First-principles data

We ran DD-PBE0 on HSE06 geometries on the Si-O pair (SiB–ON) in h-boron nitride (at the measured lattice, charge -1, spin 1/2, about C1 symmetry, nucleus: B with 3 N at 1.52 to 1.53 Å, 2.16 Å from the atom with the most spin) (remark: this charge is never the stable one) and found that its ¹¹B isotropic HFCC is 63.6 MHz, its dipolar hyperfine coupling T of ¹¹B (A∥ = a_iso + 2T) is 8.88 MHz, its C_Q(¹¹B) is 0.53 MHz and its N↑ − N↓ in the atom's Voronoi cell is 0.129 electrons.